Relaxed structures from a DFT study of the reaction CO* → C* + O* on Co/Si-terminated CoSi(100) precovered with 3.4 CO per nm²

They can include metastable forms and reference structures, such as a clean host or a free molecule. Learned potentials proposed many of the starting structures, and made any amorphous part.

A slab (C4Co48O4Si48), relaxed in rev-vdW-DF2 with the first 48 atoms held:
104
Lattice="12.4992 0 0 -3.1248 9.3744 0 0 0 22.5" pbc="T T F"
Co 0 2.219 6
Co 6.25 2.219 6
Co 3.125 5.344 6
Co 9.374 5.344 6
Co 0 8.469 6
Co 6.25 8.469 6
Si 0.983 0 6.055
Si 7.232 0 6.055
Si 4.107 3.125 6.055
Si 10.357 3.125 6.055
Si 0.983 6.25 6.055
Si 7.232 6.25 6.055
Si 4.687 0.58 6.874
Si 10.937 0.58 6.874
Co 2.468 1.562 6.929
Co 8.718 1.562 6.929
Si 1.562 3.704 6.874
Si 7.812 3.704 6.874
Co -0.657 4.687 6.929
Co 5.593 4.687 6.929
Si -1.562 6.829 6.874
Si 4.687 6.829 6.874
Co 2.468 7.812 6.929
Co 8.718 7.812 6.929
Co 4.687 2.468 8.21
Co 10.937 2.468 8.21
Co 1.562 5.593 8.21
Co 7.812 5.593 8.21
Co -1.562 8.718 8.21
Co 4.687 8.718 8.21
Si 0.58 1.562 8.264
Si 6.829 1.562 8.264
Si 3.704 4.687 8.264
Si 9.954 4.687 8.264
Si 0.58 7.812 8.264
Si 6.829 7.812 8.264
Co 5.344 0 9.139
Co 11.594 0 9.139
Si 3.125 0.983 9.084
Si 9.374 0.983 9.084
Co 2.219 3.125 9.139
Co 8.469 3.125 9.139
Si 0 4.107 9.084
Si 6.25 4.107 9.084
Co -0.906 6.25 9.139
Co 5.344 6.25 9.139
Si 3.125 7.232 9.084
Si 9.374 7.232 9.084
Co 0.011 2.227 10.425
Co 6.264 2.225 10.429
Co 3.14 5.335 10.414
Co 9.385 5.346 10.424
Co 0.019 8.478 10.426
Co 6.261 8.462 10.418
Si 0.988 0.013 10.49
Si 4.112 3.132 10.498
Si 10.361 3.127 10.497
Si 0.987 6.252 10.483
Si 7.234 6.253 10.498
Si 4.11 9.369 10.488
Si 4.7 0.564 11.305
Si 10.949 0.57 11.302
Co 8.735 1.529 11.301
Si 1.581 3.695 11.295
Si 7.826 3.687 11.302
Co -0.662 4.696 11.348
Si -1.546 6.822 11.291
Si 4.697 6.818 11.302
Co 2.485 7.783 11.294
Co 8.71 7.819 11.339
Co 2.462 1.567 11.358
Co 5.596 4.692 11.355
Co 4.728 2.467 12.606
Co 10.983 2.451 12.622
Co 1.613 5.581 12.592
Co 7.868 5.591 12.616
Co -1.522 8.695 12.589
Co 4.731 8.708 12.61
Si 0.605 1.49 12.871
Si 6.854 1.525 12.857
Si 3.724 4.637 12.873
Si 9.985 4.632 12.877
Si 0.609 7.768 12.855
Si 6.844 7.761 12.871
Si 9.44 0.919 13.434
Co 8.463 3.047 13.414
Si 0.083 4.021 13.432
Si 9.463 7.142 13.427
Si 3.184 7.18 13.435
Co 2.206 9.302 13.422
Si 3.225 0.893 13.469
Si 6.355 4.021 13.468
Co 2.229 3.013 13.562
Co -0.871 6.133 13.559
Co 5.359 6.131 13.557
Co 8.498 9.236 13.566
C 11.72 0.013 15.311
C 2.36 3.144 15.308
C -0.752 6.287 15.302
C 5.449 6.27 15.305
O -0.665 6.408 16.447
O 11.803 0.137 16.456
O 2.459 3.257 16.453
O 5.52 6.39 16.451
